Computed values

compound, case, theory, remark, "infrared intensity per cell, sum of the two in-plane polarizations [km/mol]"
Q³ α-cristobalite SiO2(101) surface (4.9 SiOH nm⁻²), "band of the torsion of OH bonded to Si (mixed with the Si-O stretch of OH bonded to Hf and Si; one mode per cell) at the reacting site after the step O-Hf(OMe)3* → O-HfH(OMe)2* + H2C=O (earlier: Hf(OMe)4 monomer binds at O-H and loses OMe as MeOH), cell covering 1.6 square nanometres", GGA-PBEsol, "not checked against measurements; another conformer than in r2SCAN+rVV10; the product may have lower forms; rough, from few k-points", 12